compound & theory & remark & calculated gap with tail states [eV] \\
\hline
amorphous Si59Y29Sc12 oxide & DFT (r2SCAN) & a learned potential made the glass & 4.583 \\
silicon lanthanum oxynitride glass (La/(Si+La) = 0.27, N/(N+O) = 0.38) & hybrid DFT (HSE06) & a learned potential made the glass & 4.305 \\